DFT results

Crystal & Space group & System & Functional & Remark & Result \\
\hline
PbHfSr2O6 & #225 & at 3 gigapascals & PBEsol & - & average volume per atom 14.1 Å3/atom \\
Ta2Nb2BaO11 & #166 & - & PET-OMat-S+D3(BJ) (machine-learned potential) & - & bulk modulus B_0 85 GPa \\
ordered Ge0.75Si0.25 & #166 & biaxial ε_∥ = +2%, (0001) plane & rev-vdW-DF2 & - & average volume per atom 23.8 Å3/atom \\
CuNa2CsS2 & #99 & - & PBEsol & - & m_h* (harmonic average over directions) 1.075 mₑ \\
ordered GaTe0.5Se0.5 & - & two-dimensional structure, biaxially strained in plane by +1% & revPBE & doubtful & CBM depth below vacuum 4.36 eV \\
PbSi3C4 & #156 & +0.75% axial strain in the [11-20] direction & GFN1-xTB (tight binding) & without LO-TO splitting & highest phonon wavenumber at q = 0 (without LO–TO splitting) 855 cm^-1 \\
ordered Sn0.3Si0.7 & #160 & - & PBEsol & - & average DOS within approximately ±0.2 eV of the Fermi level 0.064 states/eV per atom \\
Ag2Ba2PSb & #187 & - & PBEsol & doubtful & c 8.966 Å \\
BaSr2Ru3O9 & P4/mmm & -1% biaxial strain in the (100) plane & PBEsol & - & DOS spin polarization near E_F 0.25 %; direction-averaged in-plane stress σ_ip (positive for tension) -2.329 GPa \\
HfTa3Si4 & Pmm2 & - & PET-MAD-S 1.6 (machine-learned potential) & doubtful: it relaxed to a cell whose proportions differ from the given one's by over 8%; without LO-TO splitting & highest phonon wavenumber at q = 0 (without LO–TO splitting) 422 cm^-1 \\
hcp Sn & P63/mmc & - & PBE & - & (ρλ)_c 6.696 10⁻¹⁶ Ω m²; E − E_β-Sn 24.03 meV/atom \\
ZnCs3Cl5 & #140 & - & PBE & doubtful: it includes the strain energy of another functional's geometry & ΔE_f -1.80 eV/atom \\